Simulation summary

## Li2Ga2Se3S in Cm, +2% biaxial strain in the (001) plane
DFT-PBEsol results
longest distance from Ga to its first shell of neighbours: 2.552 Å
strain normal to the (001) plane: -1.915 %

## monoclinic Ga$_{6}$S$_{5}$Se in Cm, ε$_{biax}$ = +3% in the (100) plane
PBE+D3(BJ) results
longest distance from Ga to its first shell of neighbours: 2.474 Å
strain normal to the (100) plane: -2.253 %

## monoclinic B$_{2}$GaN$_{2}$Sb in Cm, pressure: 2 GPa
rVV10 results
longest distance from Ga to its first shell of neighbours: 1.980 Å
change in volume: -8.349 %

## ordered InAl$_{0.5}$Ga$_{0.5}$O$_{3}$ in Cm, No. 8, biaxial ε$_{∥}$ = +0.8%, (001) plane
DFT-PBEsol results
longest distance from Ga to its first shell of neighbours: 1.917 Å
strain normal to the (001) plane: -0.305 %

## orthorhombic GaO$_{3}$Sc in Pnma, [001] axis strained uniaxially by -1.5%
DFT-PBE results
longest distance from Ga to its first shell of neighbours: 2.079 Å
mean transverse strain: 0.523 %

## triclinic Al$_{2}$GaInN$_{12}$Sc$_{8}$ in P$\bar{1}$, ε$_{biax}$ = -1.5% in the (001) plane
DFT-PBE results
longest distance from Ga to its first shell of neighbours: 2.186 Å
strain normal to the (001) plane: 0.638 %

## monoclinic AlGaInN$_{3}$ in Cm, ε$_{biax}$ = -0.5% in the (001) plane
DFT-PBEsol results
longest distance from Ga to its first shell of neighbours: 1.988 Å
strain normal to the (001) plane: 0.403 %

## Ga3AlAs4 in Cm, -3% biaxial strain in the (010) plane
DFT (LDA) results
longest distance from Ga to its first shell of neighbours: 2.425 Å
strain normal to the (010) plane: 2.257 %

## GaInAsSb in Pmm2
DFT-PBE results
longest distance from Ga to its first shell of neighbours: 2.680 Å

## InGaSe2 in I222, +1.2% biaxial strain in the (001) plane
DFT-r2SCAN results
longest distance from Ga to its first shell of neighbours: 3.471 Å
strain normal to the (001) plane: -0.901 %

## monoclinic ordered In$_{0.25}$Ga$_{0.75}$Se in Cm, ε$_{biax}$ = +0.8% in the (100) plane
r²SCAN+D3(BJ) results
longest distance from Ga to its first shell of neighbours: 2.580 Å
strain normal to the (100) plane: -0.554 %

## orthorhombic AlGa$_{2}$InSb$_{4}$ in Pmm2
DFT-PBE results
longest distance from Ga to its first shell of neighbours: 2.725 Å

## orthorhombic AlAs$_{2}$Ga$_{2}$Sb in Imm2, [100] axis strained uniaxially by -1.5%
DFT-r2SCAN results
longest distance from Ga to its first shell of neighbours: 2.597 Å
mean transverse strain: 0.342 %

## monoclinic AlAs$_{4}$GaIn$_{2}$ in Pm, ε$_{biax}$ = -1% in the (001) plane
DFT-PBE results
longest distance from Ga to its first shell of neighbours: 2.557 Å
strain normal to the (001) plane: 0.695 %

## monoclinic AlGa$_{5}$N$_{4}$P$_{2}$ in Cm, ε$_{biax}$ = +1% in the (001) plane
DFT-PBE results
longest distance from Ga to its first shell of neighbours: 2.323 Å
strain normal to the (001) plane: -0.712 %

## orthorhombic Ag$_{6}$BiGa in Pmm2
DFT-PBE results
longest distance from Ga to its first shell of neighbours: 3.164 Å

## In2GaN3 in Cm, +2.4% uniaxial strain along [001]
DFT-PBE results
longest distance from Ga to its first shell of neighbours: 2.049 Å
mean transverse strain: -0.708 %

## Cd5Ga3 in Pmmm, +3% biaxial strain in the (010) plane
DFT-PBEsol results
longest distance from Ga to its first shell of neighbours: 3.436 Å
strain normal to the (010) plane: -3.181 %

## monoclinic Al$_{2}$As$_{3}$Ga$_{4}$P$_{3}$ in Cm, [010] axis strained uniaxially by +2%
DFT-PBE results
longest distance from Ga to its first shell of neighbours: 2.492 Å
mean transverse strain: -0.440 %

## InGa2P3 in Imm2, +1% biaxial strain in the (001) plane
DFT-PBEsol results
longest distance from Ga to its first shell of neighbours: 2.384 Å
strain normal to the (001) plane: -0.959 %

## monoclinic Al$_{2}$GaInO$_{6}$ in Cm, ε$_{biax}$ = -3% in the (010) plane
DFT-PBEsol results
longest distance from Ga to its first shell of neighbours: 1.843 Å
strain normal to the (010) plane: 2.022 %

## orthorhombic As$_{2}$Ga$_{3}$Sb in Imm2
DFT-PBEsol results
longest distance from Ga to its first shell of neighbours: 2.638 Å

## α-Ga, [010] axis strained uniaxially by -2%
DFT-PBEsol results
longest distance from Ga to its first shell of neighbours: 2.796 Å
mean transverse strain: 0.631 %

## monoclinic AsGa$_{3}$NP in Cm, ε$_{biax}$ = +2% in the (001) plane
DFT-PBEsol results
longest distance from Ga to its first shell of neighbours: 2.460 Å
strain normal to the (001) plane: -1.633 %